Calculations on the (110) surface of pyrite-type NiS2 (Pa-3) (7.8 Å film) with r2SCAN yield an E_vac − E_F of 5.21 eV.

Calculations on a two-dimensional structure of CuO2Sn (P4mm) (1 layer thick) with LDA+U yield an E_vac − E_F of 5.53 eV.

With HSE06, we obtain for a two-dimensional structure of SSe2Sn2Te (P2/m) (1 layer thick) (remark: doubtful) an E_vac − E_F of 5.20 eV.

With r2SCAN, we obtain for a two-dimensional structure of InSbSe3 (C2/m) (1 layer thick) an E_vac − E_F of 5.53 eV.

Calculations on AgAuCu2Sn2(100) surface (I4mm) (6.2 Å thick layer) with PBE+D3(BJ) yield an E_vac − E_F of 4.39 eV.

Calculations on ordered NbAs0.5P0.5(010) surface (Imm2) (6.8 Å thick layer) with PBE yield an E_vac − E_F of 4.59 eV.

Calculations on HfO4W(010) surface (Cmmm) (3.5 Å thick layer) with PBE yield an E_vac − E_F of 4.51 eV.

Calculations on CoGeIrSi(100) surface (P2_1) (9.4 Å thick layer) with PBE yield an E_vac − E_F of 4.60 eV.

With PBEsol, we obtain for a (110)-oriented film of CdO (t ≈ 9 Å, outermost Cd atoms replaced with Ni) an E_vac − E_F of 5.17 eV.

Calculations on CNTaTi(11-20) surface (R3m) (9.2 Å thick layer) with PBE yield an E_vac − E_F of 3.62 eV.

Calculations on NaCl-type InP(110) surface (5.8 Å thick layer) with rSCAN yield an E_vac − E_F of 4.80 eV. When InP (F-43m) is measured, the work function is 4.45 eV (single crystal, (110) face, n-type surface).

With LDA, we obtain for a sheet of NbWS4 (Pm) (1 layer) an E_vac − E_F of 6.17 eV.

Calculations on the (11-20) surface of AuNiPdSn (P3m1) (6.0 Å film) with PBE yield an E_vac − E_F of 4.55 eV.

With PBEsol, we obtain for Ga2In2K(100) surface (I4/mmm) (4.6 Å thick layer) an E_vac − E_F of 3.31 eV.

Calculations on CoFeSi2(100) surface (P2_1) (4.4 Å thick layer) with LDA yield an E_vac − E_F of 4.70 eV.

With RPBE, we obtain for the (001) surface of CoNi2Si6 (Immm) (22.6 Å film) an E_vac − E_F of 4.61 eV.

With r2SCAN, we obtain for C5HfTa4(100) surface (C2/m) (18.2 Å thick layer) an E_vac − E_F of 4.46 eV.

Calculations on Mg incorporated on the Cr sublattice in a sheet of Cl3Cr (1 in every 8 substituted) with revPBE yield an E_vac − E_F of 6.83 eV.

With PW91, we obtain for WC-type NNb(11-20) surface (8.9 Å thick layer) an E_vac − E_F of 4.11 eV. When NNb (phase not stated) is measured, the work function is 3.92 eV.

With LDA, we obtain for a two-dimensional structure of SeTeTi (P3m1) (2L) (remark: doubtful) an E_vac − E_F of 5.07 eV.

With PBE, we obtain for NiAs-type BiPt(11-20) surface (P6_3/mmc) (8.7 Å thick layer) an E_vac − E_F of 4.22 eV.

With LDA, we obtain for the (001) surface of PdSb2 (C2/c) (15.0 Å film) an E_vac − E_F of 4.77 eV.

With rVV10, we obtain for a (100)-oriented film of InSb (t ≈ 12 Å, outermost Sb atoms replaced with N) (remark: doubtful) an E_vac − E_F of 4.58 eV.

Calculations on a sheet of 1T-VS2 (P-3m1) (4 layers) with r2SCAN yield an E_vac − E_F of 5.63 eV.